{"compound": "Na2FeO3", "space_group": "P-1", "method": "r²SCAN+U", "magnetization M [μB/atom]": 0.00}
{"compound": "Ni2Al2Si", "space_group": "P3m1", "method": "DFT (PBEsol)", "magnetization M [μB/atom]": 0.00}